When AgMnHF6 (space group P1) is calculated with r²SCAN+U, the cell volume per atom is 12.4 A^3/atom.
When CuK4CsAs2 (space group P6_3/mmc) is calculated with r²SCAN+rVV10, the cell volume per atom is 33.9 A^3/atom.
When ZrHf3BN3 (space group Pm-3m) is calculated with r²SCAN, the cell volume per atom is 12.2 A^3/atom.
We ran r²SCAN+U on BiMn6O12P (space group F-43m) and found that its cell volume per atom is 11.4 A^3/atom.
We ran r²SCAN on Rh6Sr2As5 (space group I4/mmm) and found that its cell volume per atom is 18.9 A^3/atom.
When RuBr4 (ruthenium(IV) bromide) (space group Cmmm) is calculated with r²SCAN+rVV10, the cell volume per atom is 27.4 A^3/atom.
When ZrScSe3 (space group P-6c2) is calculated with r²SCAN, the cell volume per atom is 24.4 A^3/atom.
When GaMnGd3S7 (space group P6_3) is calculated with r²SCAN, the cell volume per atom is 21.2 A^3/atom.
When CaAsO3 (space group Cmcm) is calculated with r²SCAN, the cell volume per atom is 13.3 A^3/atom.
When Zn2MgTeO6 (space group C2/c) is calculated with r²SCAN, the cell volume per atom is 12.5 A^3/atom.
When C13H6Br2ClN2O3Re (space group P-1) is calculated with r²SCAN+rVV10, the cell volume per atom is 13.9 A^3/atom.
We ran r²SCAN on Sn2Sr6Si (space group P-62m) and found that its cell volume per atom is 36.8 A^3/atom.